Simulation summary

r²SCAN with HSE06 band edges predicts that interstitial Ba in BaTe4O9 (space group C2/c) (remark: further charges may be stable) has a ZPL energy for hole capture by the +1 charge state of 2.54 eV, a reorganization energy for hole capture by the q = +1 defect of 1.43 eV, a mean energy of the phonons coupled to hole capture by a centre of charge +1 of 47 meV, a lower limit of the Huang-Rhys parameter for hole capture at q = +1 of 30.8, a classical energy barrier for hole capture by multiphonon emission at charge +1 of 0.22 eV and a peak emission energy E_em for hole capture at charge +1 (if radiative) of 1.11 eV.

r²SCAN+rVV10 with HSE06 band edges gives Cd-site In in mercury cadmium sulfide HgCd2S3 (space group Cc) (under growth conditions most conducive to the defect, on the 4a site at (0.5, 0.08, 0.5)) a formation energy (E_F = E_g/2) of -0.37 eV.

r²SCAN+U predicts that the (01-12) surface of NiSnF6 (space group R-3) (ending in half a plane of F over 2 F and NiSn, from the bulk band edges) has a valence band maximum below the vacuum level of 9.92 eV.

r²SCAN+U gives La2MoO5 (space group I4/m) an enthalpy of formation of -3.11 eV/atom.

r²SCAN with HSE06 band edges gives a vacancy on the O sublattice in strontium scandium oxide Sr3Sc4O9 (space group R3) (9b site (0.01, 0.57, 0.03)) (remark: The perfect crystal gains by a distortion that a defect or a carrier set off in another calculation, so it is probably unstable at 0 K, and these numbers are for the undistorted form) a charge-state transition level (1+/2+) referenced to the VBM of 3.60 eV, a charge-state transition level (1+/2+) under the CBM of 1.47 eV, a charge-state transition level (0/1+) referenced to the VBM of 4.05 eV, a charge-state transition level (0/1+) under the CBM of 1.01 eV, a charge-state transition level (1−/0) referenced to the VBM of 4.59 eV and a charge-state transition level (1−/0) under the CBM of 0.48 eV.

HSE06 hybrid DFT gives a defect pair of a vacancy on the O sublattice and O-site F in hafnium zirconate (HfZrO4) (space group Pc) (atomically ordered alloy) a charge-state transition level (2+/3+) referenced to the VBM of 3.63 eV, a charge-state transition level (2+/3+) under the CBM of 1.96 eV, a charge-state transition level (1+/2+) referenced to the VBM of 3.67 eV, a charge-state transition level (1+/2+) under the CBM of 1.91 eV, a charge-state transition level (0/1+) referenced to the VBM of 4.93 eV and a charge-state transition level (0/1+) under the CBM of 0.65 eV.

r2SCAN meta-GGA predicts that a neutral N vacancy in Al8C3N4 (space group R-3m) (site 6c at 0 0 0.1, N-rich) has an unrelaxed formation energy E_f of 4.95 eV.

r²SCAN+rVV10 with HSE06 band edges predicts that Ge-site N in Y4GeTe4 (space group C2/m) has a charge-state transition level (0/1+) referenced to the VBM of 0.17 eV and a charge-state transition level (0/1+) under the CBM of 0.01 eV.

r2SCAN meta-GGA gives LaMo2SbO9 (space group C2/c) an energy above the convex hull of 0.0 meV/atom, a cohesive energy (E_coh) of 5.72 eV/atom, a density of 4.45 g cm⁻³ and an E_form (SOC) of -2.389 eV/atom.

r²SCAN with HSE06 band edges predicts that Al-site Mn in strontium thioaluminate (SrAl2S4) (space group Fddd) (Wyckoff position 32h (0.08, 0.3, 0.25)) (remark: further charges may be stable) has a number of unpaired electrons (q = +1) of 3, a number of unpaired electrons (q = 0) of 4 and a number of unpaired electrons (q = -1) of 5.

r²SCAN+rVV10 with HSE06 band edges predicts that a vacancy on the Ti sublattice in barium titanium sulfide Ba3TiS5 (space group I4/mcm) (remark: further charges may be stable) has a ZPL position for electron capture by a center of charge -1 of 1.22 eV, a relaxation energy for electron capture in charge state -1 of 0.81 eV, an average phonon energy ⟨ħω⟩ for electron trapping at a defect of charge -1 of 24 meV, a S (Huang–Rhys, lower bound) for e⁻ capture at q = -1 of 33.8 and a classical activation energy for non-radiative electron capture by a centre of charge -1 of 0.05 eV.

r2SCAN meta-GGA gives the (100) intermetallic La2IrIn8 surface (space group P4/mmm) (terminated by La2IrIn3 over 5 In) a workfunction of 3.41 eV.

r²SCAN+rVV10 predicts that the (011) surface of Sb2S3 (space group P21/m) (ending in 2 Sb over S, from the bulk band edges) has a CBM depth below vacuum of 3.79 eV.

HSE06 hybrid DFT predicts that the (210) surface of RbBa2(N3)5 (space group P2/c) (ending in 3 N over 2 N, 3 N and RbBa2N3, from the bulk band edges) has a valence band maximum below the vacuum level of 6.48 eV.

r2SCAN meta-GGA gives the (100) intermetallic MnGaAl surface (space group P4_2/mmc) (terminated by GaAl over Mn2GaAl) a workfunction of 4.55 eV.

r2SCAN meta-GGA predicts that Ga and S on each other's sites in hexagonal Ga2S3 (space group P61) (charge: 0) (remark: ends as another defect, in which an exchanged atom lies far from the site that it was given) has a total energy change on exchanging the positions of two nearby atoms of 4.06 eV.

r2SCAN meta-GGA gives the (101) surface of La2N2Se (space group C2/c) (ending in La over N2Se, from the bulk band edges) a CBM depth below vacuum of 1.66 eV.

HSE06 hybrid DFT predicts that a vacancy on the Be sublattice in ZnBeGe2N4 (space group I-4) (remark: further charges may be stable) has a charge-state transition level (2−/1−) referenced to the VBM of 1.54 eV and a charge-state transition level (2−/1−) under the CBM of 2.28 eV.

r2SCAN meta-GGA gives a (0001)-oriented surface of indium tungsten oxide In6WO12 (space group R-3) (terminated by 3 O over 3 O and 3 In) a surface energy γ of 0.78 J m⁻².

r²SCAN+rVV10 with HSE06 band edges predicts that a vacancy on the Se sublattice in bismuth oxyselenide (Bi2O2Se) (space group C2/c) (remark: further charges may be stable; From another starting structure this defect rearranged the whole cell, so a lower form exists, its energies are upper limits, and its levels may be wrong) has a charge-state transition level (1+/2+) referenced to the VBM of 1.60 eV, a charge-state transition level (1+/2+) under the CBM of 0.01 eV, a charge-state transition level (0/1+) referenced to the VBM of 1.61 eV and a charge-state transition level (0/1+) under the CBM of 0.00 eV.

r2SCAN meta-GGA gives the (131) monoclinic Nb6C5 surface (terminated by Nb6C5 over Nb6C5) a surface energy γ of 1.90 J m⁻².

r2SCAN meta-GGA predicts that the (100) Cu2C3S3 surface (space group P-1) (terminated by Cu over S) has a workfunction of 5.07 eV.

r2SCAN meta-GGA gives a single nickel impurity atom in D8m pentatungsten trisilicide (remark: it replaces Si; with a chemical potential of -0.47 eV for the replaced atom) a heat of solution ΔH_sol from the pure element of -0.91 eV.

r2SCAN meta-GGA gives the (001) Y2Fe2Si2C surface (space group C2/m) (terminated by YSi over Fe) a local magnetic moment of the topmost Fe atoms of 1.50 Bohr magnetons.